According to HSE06, a (0 1 0) slab of orthorhombic Ni3RhSi2 in Pmc2_1, No. 26 (slab thickness = 6.9 Å) (remark: doubtful: it includes the strain energy of another functional's geometry) has a surface energy σ of 2.30 J/m2.
At the MEAM (force field) level, a (1 0 0) slab of orthorhombic Co4Pd3 in Immm, No. 71 (slab thickness = 3.9 Å) shows a surface energy σ of 1.96 J/m2.
At the BEEF-vdW level, Bi substituting for Mn in FrMnCl3 in P63/mmc (1 in 6) shows a net magnetic moment of the simulation cell (spin only) of 24 μ_B and a largest atomic spin magnetic moment of 4.469 μ_B.
According to r2SCAN, a (11-20) slab of hexagonal CuGaMn in P-6m2, No. 187 (slab thickness = 10.2 Å) has a workfunction of 4.62 eV.
At the PBEsol level, Ru7CuAl6 in P4/mmm shows a density of electronic states g(E) within roughly 0.4 eV on either side of the Fermi level of 0.886 states/eV per atom.
At the HSE06 level, a Pb dopant on a Sb site (site 2 of 2) in a sheet of InSbSe (substituted fraction x = 1/12) (remark: doubtful) shows an ionization potential (IP) of 5.32 eV.
At the vdW-DF2 level, a (11-20) slab of hexagonal YSeF (yttrium selenide fluoride) in P6_3/mmc, No. 194 (slab thickness = 3.9 Å) shows a CBM depth below vacuum of 5.14 eV.
According to r2SCAN, the (010) surface of HfZr2TiN2 in Amm2 (11.4 Å film) has a workfunction of 3.30 eV.
According to LDA, Sb2SSe2 in R-3m (remark: doubtful: the k-points may have missed a band edge, or a crossing of bands) has a hole effective mass m_h* harmonically averaged over directions of 0.151 m_e.
At the HSEsol level, trigonal KLi2LuSb2 in P-3m1, No. 164 shows a calculated E_g of 1.15 eV.
According to r2SCAN, an Ag dopant on a Cd site (site 1 of 3) in trigonal Cd3Hg2MgTe6 in P3m1, No. 156 (substituted fraction x = 1/9) has a substitutional energy of 1.41 eV.
At the PBEsol level, a neutral Sr-on-Pd antisite in SrHfPd2 in P4/mmm (32-atom cell) shows a density of electronic states g(E) within roughly 0.4 eV on either side of the Fermi level of 0.622 states/eV per atom.